Calculations on PtGeSeS2 [C2/m] with r2SCAN+rVV10 (remark: without LO-TO splitting) yield a top optical phonon of 412 cm⁻¹.

With r2SCAN + SOC, we obtain for ordered Cd0.75Zn0.25O [Pmn21] (remark: The undoped crystal's own electrons and holes change the coefficient by 10 μV/K or more up to 10¹⁸ per cm³ at 300 K, up to 10¹⁹ at 600 K and up to 10²⁰ at 900 K, and the second set's often at heavier doping and lower temperature too. Those values, of which some even have their sign reversed, hang on the gap, and on giving electrons and holes the same relaxation time. r2SCAN usually makes a gap too narrow. HSE06 gives these bands a gap of 1.29 eV) a undoped conductivity over relaxation time (a, 300 K) of 0.015 ×10¹⁸ per Ω m s, a undoped conductivity over relaxation time (a, 600 K) of 0.44 ×10¹⁸ per Ω m s, a undoped conductivity over relaxation time (a, 900 K) of 1.6 ×10¹⁸ per Ω m s, a undoped conductivity over relaxation time (b, 300 K) of 0.014 ×10¹⁸ per Ω m s, a undoped conductivity over relaxation time (b, 600 K) of 0.44 ×10¹⁸ per Ω m s and a undoped conductivity over relaxation time (b, 900 K) of 1.6 ×10¹⁸ per Ω m s.

Calculations on SrZn2Ti2O7 [Imm2] (T = 300 K) with r²SCAN yield a cubic forces at classical thermal displacements percent of harmonic of 16, a four phonon percent of heat carrying phonons scattering of 9 and a tunnelling percent of conductivity of 9.

With r2SCAN+rVV10, we obtain for MgSb [Pbca] (T = 300 K) a frequency below which heat is carried (50%) of 30 cm-1 and a frequency below which heat is carried (90%) of 83 cm-1.

With r²SCAN, we obtain for Wadsley–Roth Nb12WO33 an elastic constant (C11) of 295 GPa, an elastic constant (C12) of 128 GPa, an elastic constant (C13) of 81.0 GPa, an elastic constant (C22) of 295 GPa, an elastic constant (C23) of 111 GPa and an elastic constant (C33) of 305 GPa.

Calculations on NaBaAlS3 [Pnma] (T = 300 K) with r²SCAN yield a lattice thermal conductivity (a) of 0.57 W/(m K), a lattice thermal conductivity (b) of 0.72 W/(m K) and a lattice thermal conductivity (c) of 0.59 W/(m K).

Calculations on SrTa2O6 [Pnma] with r²SCAN yield an electron Frohlich coupling of 3.17, an electron polaron binding of 245 meV, an electron polaron mass of 2.6 m_e, a hole Frohlich coupling of 7.85 and a mean longitudinal polar phonon of 75 meV.

Calculations on DyAsO4 [I41/amd] with r²SCAN yield an electron Frohlich coupling of 1.98, an electron polaron binding of 124 meV, an electron polaron mass of 0.67 m_e and a mean longitudinal polar phonon of 61 meV.

Calculations on YNbO4 [I41/amd] (T = 300 K) with r²SCAN yield a frequency below which heat is carried in 100 nm grains (50%) of 97 cm-1 and a frequency below which heat is carried in 100 nm grains (90%) of 271 cm-1.

Calculations on hole-type charge carriers in ordered Hg0.5Zn0.5Se [I-42d] with HSE06 + SOC yield a highest power factor over relaxation time (with a coefficient of at least 100 microvolt per K, 300 K) of 6.0 ×10¹⁰ W/(m K² s) and a highest power factor over relaxation time (with a coefficient of at least 100 microvolt per K, 600 K) of 23 ×10¹⁰ W/(m K² s).

Calculations on hole-type charge carriers in Ca2RuH6 [Fm-3m] with r2SCAN + SOC (remark: The holes are so heavy that they may hop rather than move in bands, which the calculation assumes) yield a Seebeck coefficient at 900 K (doping 1e+18 per cm³) of 958 μV/K, a Seebeck coefficient at 900 K (doping 1e+19 per cm³) of 760 μV/K, a Seebeck coefficient at 900 K (doping 1e+20 per cm³) of 562 μV/K and a Seebeck coefficient at 900 K (doping 1e+21 per cm³) of 365 μV/K.

With r2SCAN+rVV10, we obtain for cubic BaCl2 (T = 300 K) a frequency below which heat is carried (50%) of 42 cm-1 and a frequency below which heat is carried (90%) of 136 cm-1.

With r²SCAN, we obtain for BaB4O7 [Pmn21] a mean phonon frequency (Ba) of 118 cm-1, a mean phonon frequency (B) of 823 cm-1 and a mean phonon frequency (O) of 590 cm-1.

Calculations on BaCu2SnS4 [P3121] with r²SCAN yield an energy above hull of 0.0 meV/atom, a cohesive energy of 4.08 eV/atom, a density of 4.58 g/cm³ and a formation energy with spin-orbit coupling of -0.966 eV/atom. In experiments on BaCu2SnS4 (trigonal, P31), the density is 4.582 g/cm³ (X-ray density from lattice parameters).

Calculations on Mn2VS6 [C2/m] with r2SCAN+rVV10 yield a mean on site force constant (Mn) of 201 N/m, a mean on site force constant (V) of 109 N/m and a mean on site force constant (S) of 139 N/m.

Calculations on double perovskite Ba2ScTaO6 [Fm-3m] with r²SCAN yield a nearest neighbours (Ta–O) of 2.00 Å, a nearest neighbours (Sc–O) of 2.12 Å and a nearest neighbours (Ba–O) of 2.91 Å.

With r²SCAN, we obtain for Li2SeO4·H2O [P21] a static permittivity of 5.

With r²SCAN, we obtain for LaAlMoO6 [P312] (remark: signs depend on the cell's orientation) a piezoelectric strain coefficient (d14) of -27.1 pC/N and a piezoelectric strain coefficient (d22) of -5.3 pC/N.

With r2SCAN+U and HSE06, we obtain for Zn2FeWO6 [P1] a largest shear thickness coupling k2 of 5.8 %, a largest clamped film e31f of 1.26 C/m² and a largest harvesting figure of 4.8 GPa.

Calculations on Cu2WTe4 [I-42m] with r2SCAN and r2SCAN+rVV10 yield a refractive indices for light polarised (across c) of 3.331 and a refractive indices for light polarised (along c) of 3.077.

With r²SCAN, we obtain for L21 ScCo2Sn a highest mode slope of 3.1 cm-1/GPa, a highest mode Gruneisen parameter of 1.47, a least Gruneisen parameter of modes from 50 cm-1 of 1.47 and a bulk modulus of 126 GPa.

With HSE06 + SOC, we obtain for electrons in In4GeSb2Te [I-42m] a Seebeck coefficient at 600 K (doping 1e+18 per cm³) of -148 μV/K and a Seebeck coefficient at 600 K (doping 1e+19 per cm³) of -69 μV/K.

With r2SCAN + SOC, we obtain for ScAsS3 [Pnma] (remark: The undoped crystal's own electrons and holes change the coefficient by 10 μV/K or more up to 10¹⁸ per cm³ at 900 K, and the second set's often at heavier doping and lower temperature too. Those values hang on the gap, and on giving electrons and holes the same relaxation time. r2SCAN usually makes a gap too narrow. HSE06 gives these bands a gap of 1.58 eV) a undoped Seebeck coefficient with scattering by density of states (600 K) of -641 μV/K and a undoped Seebeck coefficient with scattering by density of states (900 K) of -570 μV/K.

With r2SCAN+U, we obtain for FeTaO4 [P2/c] a nearest neighbours (Ta–O) of 1.90 Å and a nearest neighbours (Fe–O) of 1.99 Å.